{"compound": "NiMn2O4", "space_group": "Imma", "system": "neutral O vacancy (next to 2 Mn and 2 Ni), 28-atom cell", "method": "r²SCAN", "average outward movement of the atoms coordinating the defect site [Å]": -0.079, "largest displacement of a host atom [Å]": 0.210}
{"compound": "tetragonal Nb5VW4", "space_group": "#123", "system": "(101) surface plane, film 9.4 angstroms in thickness", "method": "r2SCAN+rVV10", "WF [eV]": 3.93}